DFT results

Crystal  Space group  Theory  Young modulus [GPa]
Ti2Pd3Pt3  P63/mmc  DFT (r2SCAN)  268
Ca2BiMnO6  P21/c  DFT (r2SCAN)  189
BaMn4Cl12  Im-3  r2SCAN+U+rVV10  46
VCo  Pm-3m  DFT (r2SCAN)  269
NbSiSb  P4/nmm  DFT (r2SCAN)  256